Calculated properties

crystal & space group & system & theory & result \\
\hline
ZnAlAsSe & R3m & -1% biaxial strain in the (0001) plane & B3LYP & computed smallest direct gap 2.824 eV \\
Zn2SnSe4 & I-4, #82 & at 6 GPa & HSE & computed smallest direct gap 1.871 eV \\
BeZnSe2 & R3m, #160 & +1% uniaxial strain along [0001] & LC-ωPBE & computed smallest direct gap 8.096 eV \\
Cd3Hg2S4Te & Imm2 & -1.5% biaxial strain in the (100) plane & HISS+SOC & computed smallest direct gap 0.995 eV; energy relative to the unstrained cell 3.483 meV/atom; mean in-plane stress, positive in tension -1.384 GPa \\